We ran MACE-MPA-0 (machine-learned potential) on Cu2Co2Al7 (C2/m) and found that its Hill-averaged shear modulus GH is 58.64 GPa, its Hill-averaged Young's modulus is 151.4 GPa, its Poisson's ratio (Voigt–Reuss–Hill average) is 0.291, its polycrystalline P-wave velocity is 6.415 km s⁻¹, its transverse sound velocity vt of the polycrystalline aggregate is 3.482 km s⁻¹ and its θD from elastic constants is 485.2 K.
When ErPt3 (Pm-3m) is calculated with PET-OMat-S (machine-learned potential), the Hill-averaged shear modulus GH is 71.42 GPa, the Hill-averaged Young's modulus is 188.3 GPa, the elastic stiffness constant C11 is 237.4 GPa, the elastic stiffness constant C12 is 140.5 GPa, the elastic stiffness constant C44 is 92.58 GPa and the Poisson's ratio (Voigt–Reuss–Hill average) is 0.318.
We ran PET-OMat-S (machine-learned potential) on Pd3FePt4 (P4/mmm) and found that its Hill-averaged shear modulus GH is 54.78 GPa, its Hill-averaged Young's modulus is 149.6 GPa, its elastic stiffness constant C11 is 297.1 GPa, its elastic stiffness constant C12 is 105.3 GPa, its elastic stiffness constant C13 is 157.4 GPa and its elastic stiffness constant C33 is 232.0 GPa.
We ran GGA-PBEsol on Ti6In2O (Fm-3m) and found that its Hill-averaged shear modulus GH is 57.29 GPa, its Hill-averaged Young's modulus is 151.1 GPa, its elastic stiffness constant C11 is 173.2 GPa, its elastic stiffness constant C12 is 121.4 GPa, its elastic stiffness constant C44 is 96.79 GPa and its Poisson's ratio (Voigt–Reuss–Hill average) is 0.318.